Computed values

A (001)-cut slab of AuIn (slab thickness of about 13 Å) was studied in PBEsol, where its WF equals 4.47 eV.

Within HSE06, the (001) surface plane of Mg<sub>4</sub>Pt<sub>2</sub>Y [No. 136] (t<sub>film</sub> = 8.9 Å) is found to have a WF of 3.81 eV.

The (110) surface plane of Ba<sub>3</sub>Ga<sub>4</sub>Si<sub>2</sub> [No. 12] (t<sub>film</sub> = 8.1 Å) was studied in HSE06, where its WF equals 3.24 eV.

The (001) surface plane of MgRh<sub>2</sub>Si [No. 63] (t<sub>film</sub> = 10.5 Å) was studied in WC, where its WF equals 4.11 eV.

The (110) surface of TiMnRh2 [P4/mmm] (4.3 Å film) was studied in HSE06, where its WF equals 4.42 eV.

Within PBEsol, a (100)-cut slab of CaIn<sub>2</sub>Pd<sub>4</sub> (thickness t ≈ 8 Å (ordered-cell indices)) is found to have a WF of 4.38 eV.

Within PBEsol, the (010) surface of Ag2CuAl4 [Imm2] (9.6 Å film) is found to have a WF of 4.41 eV.

The (10-10) surface plane of HfSiTi [No. 189] (t<sub>film</sub> = 12.0 Å) was studied in r2SCAN+SOC, where its WF equals 3.85 eV.

A (101)-cut slab of MoSi<sub>2</sub> (slab thickness of about 12 Å) was studied in PBEsol, where its WF equals 5.04 eV.

The (001) surface plane of HfPo [No. 225] (t<sub>film</sub> = 5.9 Å) was studied in r²SCAN, where its WF equals 3.45 eV.

Within r²SCAN, the (100) surface of NbW4Mo [Cmm2] (9.5 Å film) is found to have a WF of 4.07 eV.

Within r²SCAN, a (100)-cut slab of BiInSn (thickness ~9 Å, Hg replacing the outermost In atoms) is found to have a WF of 4.10 eV.

Within HSE06, the (11-20) surface of Ru3PtAl4 [R-3m] (4.2 Å film) is found to have a WF of 4.75 eV.

Within PBEsol, the (100) surface of Ba2Sr2P2O [I4/mmm] (12.1 Å film) is found to have a WF of 2.46 eV.

Within vdW-DF3-opt2, the (10-10) surface plane of Ag<sub>2</sub>BaGa<sub>4</sub>Pd [No. 166] (t<sub>film</sub> = 6.3 Å) is found to have a WF of 3.91 eV.

Within MS-PBEl, the (10-10) surface plane of Fe<sub>3</sub>La<sub>2</sub> [No. 164] (t<sub>film</sub> = 10.5 Å) is found to have a WF of 2.92 eV.